Simulation summary

## the reaction cyclo[CH(SiH3)CHCHCHCH]* → (Cp)* + SiH3* on Co/Si-terminated CoSi2(110)
r2SCAN+rVV10//rev-vdW-DF2 results
remark: the same calculation in rev-vdW-DF2 missed its lab check; it probably has a faster way to split
energy barrier for the surface reaction from the adsorbed initial state: 1.97 eV
transition-state energy referenced to the vapour-phase reactant: 0.27 eV

## reaction Mo(PhEt)* → Mo(cyclo[C(CHCH3)CHCHCHCHCH])* + H* on Mo(110), PhEt: ethylbenzene
rev-vdW-DF2 results
remark: this method missed its lab check
energy barrier for the surface reaction from the adsorbed initial state: 0.46 eV